Computed values

crystal & symmetry & case & functional & remark & result \\
\hline
Li$_2$ScBS$_4$ & #82 & at the lattice parameters of Li$_2$AlBS$_4$ & HSE06 & - & lowest optical phonon at the zone centre (negative if imaginary) 108.4 cm⁻¹ \\
Ba2FeTaO6 & Fm-3m & - & PBEsol & not the ground state & lowest optical phonon at the zone centre (negative if imaginary) 119.6 cm⁻¹ \\
Cs$_3$Ag$_2$Cl & #123 & - & SevenNet-l3i5 (machine-learned potential) & - & lowest optical phonon at the zone centre (negative if imaginary) 18.75 cm⁻¹ \\
LaYGaSi & #38 & - & HSE06 & - & lowest optical phonon at the zone centre (negative if imaginary) 120.8 cm⁻¹ \\
Cu$_2$ZnSiS$_4$ & #7 & -2% [100] uniaxial strain & PBEsol & - & lowest optical phonon at the zone centre (negative if imaginary) 65.67 cm⁻¹; mean electronic relative permittivity 7.767; long-wavelength refractive index (mean over directions) 2.787 \\
Co$_2$B & #140 & - & MACE-MPA-0 (machine-learned potential) & - & lowest optical phonon at the zone centre (negative if imaginary) 146.0 cm⁻¹ \\
Ti4PtS5Se5 & P3m1 & - & r2SCAN+rVV10 & - & lowest optical phonon at the zone centre (negative if imaginary) 15.85 cm⁻¹ \\
CuTiF$_6$ & #225 & - & PBEsol & - & lowest optical phonon at the zone centre (negative if imaginary) -37.33 cm⁻¹ \\
Zr$_2$TiS$_3$Se$_3$ & #156 & - & r2SCAN+rVV10 & - & lowest optical phonon at the zone centre (negative if imaginary) 22.81 cm⁻¹ \\
CaAlSiN$_3$ & #4 & - & PET-MAD-S 1.6 (machine-learned potential) & - & lowest optical phonon at the zone centre (negative if imaginary) 184.2 cm⁻¹ \\
ScSi$_2$ & #63 & at the lattice parameters of ScGe$_2$ & r2SCAN & - & lowest optical phonon at the zone centre (negative if imaginary) 86.00 cm⁻¹ \\
WRu$_2$Ni & #139 & - & PBEsol & - & lowest optical phonon at the zone centre (negative if imaginary) 134.3 cm⁻¹ \\
YScCu$_4$ & #12 & - & PBEsol & - & lowest optical phonon at the zone centre (negative if imaginary) 93.25 cm⁻¹ \\
AgAlTe$_2$ & #31 & -0.8% equibiaxial strain in (100) & PET-OMat-S (machine-learned potential) & - & lowest optical phonon at the zone centre (negative if imaginary) 19.83 cm⁻¹ \\
Ti$_2$Se$_3$ & #167 & +0.5% equibiaxial strain in (0001) & r2SCAN & - & lowest optical phonon at the zone centre (negative if imaginary) 86.15 cm⁻¹ \\
Ca$_2$ScNbO$_6$ & #225 & - & N12 & - & lowest optical phonon at the zone centre (negative if imaginary) -226.8 cm⁻¹ \\
LiZn$_2$GaO$_4$ & #121 & - & HSE06 & - & lowest optical phonon at the zone centre (negative if imaginary) 159.0 cm⁻¹ \\
Ba$_2$CrVSO$_5$ & #107 & - & SevenNet-0 (machine-learned potential) & not the ground state & lowest optical phonon at the zone centre (negative if imaginary) -140.4 cm⁻¹ \\
Cd5SSe4 & R3m & - & PET-OMat-S (machine-learned potential) & - & lowest optical phonon at the zone centre (negative if imaginary) 24.83 cm⁻¹ \\
CsRb$_2$MgI$_5$ & #71 & - & PBEsol & - & lowest optical phonon at the zone centre (negative if imaginary) 22.04 cm⁻¹; mean electronic relative permittivity 3.292; long-wavelength refractive index (mean over directions) 1.814 \\
NbWS$_2$Te$_2$ & #187 & - & r2SCAN+rVV10 & - & lowest optical phonon at the zone centre (negative if imaginary) 26.34 cm⁻¹ \\
K3AuC4N4 & R3c & - & PBEsol & - & lowest optical phonon at the zone centre (negative if imaginary) 32.78 cm⁻¹; mean electronic relative permittivity 2.686; long-wavelength refractive index (mean over directions) 1.639; birefringence (extraordinary less ordinary index) -0.016 \\
Te & #152 & - & optB88-vdW & - & lowest optical phonon at the zone centre (negative if imaginary) 82.27 cm⁻¹ \\
Cu$_3$SbS$_4$ & #215 & -1.2% [111] uniaxial strain & PET-OMat-S (machine-learned potential) & - & lowest optical phonon at the zone centre (negative if imaginary) 64.75 cm⁻¹ \\